First-principles data

crystal	space group	method	remark	mean distance from the Cu site to its 6 nearest neighbours [Å]
Mg5CuO6	C2/m	DFT (PBE)	-	2.167
CuWSe4	P2/m, #10	rev-vdW-DF2	-	2.579
Mg7CuO8	P2/m, #10	DFT (PBE)	-	2.166
CuAgBrI	R3m, #160	DFT (PBE)	doubtful	3.195